Calculated properties

Q: What does transition-state theory on r2SCAN+rVV10 give for the reaction O-H* + Al(iBu)3 → O-Al(iBu)2* + isobutane (Al(iBu)3 = triisobutylaluminium) on methylated amorphous SiO2 with 2.8 × 10¹⁴ Si-CH3/cm² and 1.4 × 10¹⁴ OH/cm² (SiOCH model) (1.45 nm² periodic slab, gas held at 10 Pa) (remark: this method missed its lab check on sticking probabilities; crowded by its periodic images; one patch of a glass that a learned potential made; the slab may have a lower form)?
A: The log10 of the net turnover frequency in s⁻¹ at 150 °C, neglecting competing reactions is 4.3, the log10 of the net turnover frequency in s⁻¹ at 250 °C, neglecting competing reactions is 4.2, the log10 of the net turnover frequency in s⁻¹ at 350 °C, neglecting competing reactions is 4.1 and the log10 of the net turnover frequency in s⁻¹ at 450 °C, neglecting competing reactions is 3.8.